First-principles data

DFT (r2SCAN) run on Na3LiPu3S8 [#166] finished: sizes of spin moments (with spin-orbit coupling, Pu) = 3.78 μB
r²SCAN+rVV10 run on NaSn2Sb2 [R-3m] finished: electrons per atom (filled shells, Sn 5s) = 1.6, band centre from the Fermi level (filled shells, Sn 5s) = -6.67 eV, electrons per atom (filled shells, Sn 5p) = 2.4, electrons per atom (filled shells, Sb 5s) = 1.7, band centre from the Fermi level (filled shells, Sb 5s) = -8.83 eV, electrons per atom (filled shells, Sb 5p) = 3.6
DFT (r2SCAN) run on Sr2Cu3AgSb4 [P-4m2] finished: states at the Fermi level = 0.32 per eV per atom
r²SCAN+U run on Na2SrNpF8 [#119] finished: mean Bader charge (Na) = 0.92 e, mean Bader charge (Sr) = 1.72 e, mean Bader charge (Np) = 2.83 e, mean Bader charge (F) = -0.80 e